Computed values

monoclinic AlInB8P6Sb4 [Pm, #6], +1% strain applied along the [010] axis
functional: M06-SX
calculated direct band gap: 1.019 eV